Q: What does r2SCAN give for a neutral O vacancy in PbB2O4 [Pccn]?
A: The change of the net moment by a vacancy is 0.00 μB.

Task: estimate the r²SCAN+rVV10 result for Ba2BiRhO5 [Cmcm].
Answer: energy of formation -2.0 eV per atom

Task: estimate the r2SCAN result for Ag7Ga8RuTe4S12 [P1].
Answer: energy of formation -0.5 eV per atom

Q: What does r2SCAN give for Mg₂CuZn₃ (011̄5) [R3̄m]?
A: The surface energy is 1.2 J/m².

Task: estimate the the study of doping limits (r²SCAN+rVV10, against HSE06's band edges) result for BiIn₃S₆ [P2₁/m].
Answer: n-type doping limit below the conduction-band bottom 0.47 eV, p-type doping limit above the valence-band top 0.87 eV and higher doping limit 0.87 eV

Q: What does r2SCAN give for ScIrTe [F-43m]?
A: The net moment is 0.0 μB per atom.

Task: estimate the r2SCAN result for the (10-10) surface of Nb2Co3Ge [P63/mmc].
Answer: surface energy 2.5 J/m²

Task: estimate the HSE06 result for CaTcSiO₅ [C2/c].
Answer: computed band gap 2.9 eV

Task: estimate the r2SCAN result for Ge₇Si₉ (101) [P1].
Answer: surface energy 1.4 J/m²

Task: estimate the r²SCAN+rVV10 result for ReBr₄ [C2/m].
Answer: volume 27 Å³ per atom

Task: estimate the r2SCAN result for LaTi₆N₉ [P3̄1m].
Answer: bulk modulus 175 GPa

Q: What does r²SCAN+rVV10 give for GaTaW8Se3S15 [P3m1]?
A: The density is 6.94 g/cm³ and the cohesive energy is 5.58 eV/atom.

Q: What does r2SCAN give for the (100) surface of In16SnSe7S16 [Cmm2] (remark: perhaps lowered by a distortion)?
A: The surface energy is 0.4 J/m².

Q: What does r2SCAN give for Rb2ZnI4 [P21/m]?
A: The computed band gap is 3.7 eV.

Task: estimate the r²SCAN+rVV10 result for BaGe₆ [R3̄m].
Answer: bulk modulus 59 GPa

Task: estimate the r2SCAN result for Ac3Se4 [I-43d].
Answer: density 7.98 g/cm³, energy above competing phases 22 meV/atom, cohesive energy 5.24 eV/atom and states at Fermi level 0.93 per eV per atom

Task: estimate the r²SCAN+rVV10 result for RbKSn2O3 [R-3m].
Answer: net moment 0.0 μB per atom

Task: estimate the r2SCAN result for SrB₂S₄ (0001) [R3̄].
Answer: semilocal ionisation energy 7.29 eV and semilocal electron affinity 3.97 eV

Q: What does r2SCAN give for Ag₃CrGe₁₂Te₁₆ [R3m]?
A: The volume is 27 Å³ per atom.

Q: What does r2SCAN give for interstitial H in NiBe [Pm-3m] (remark: in a cell of 16 atoms)?
A: The binding energy of one added H atom is -0.77 eV and the volume that one added H atom takes up is 3.5 Å³.

Q: What does r²SCAN+rVV10 give for Ac₂TeSe [I4₁/amd]?
A: The shear modulus is 24 GPa and the Young's modulus is 65 GPa.

Q: What does r2SCAN give for NiPt₃ (0001) [R3̄m] (slab: large)?
A: The adsorption energy of H2O by r2SCAN is -0.34 eV.

Task: estimate the r²SCAN+rVV10 result for Th₂HgTe [Fm3̄m].
Answer: density 11.68 g/cm³, energy above competing phases 179 meV/atom, cohesive energy 4.55 eV/atom and states at Fermi level 1.06 per eV per atom

Task: estimate the r2SCAN result for Sc₁₃N₁₅ [I4mm].
Answer: net moment 0.0 μB per atom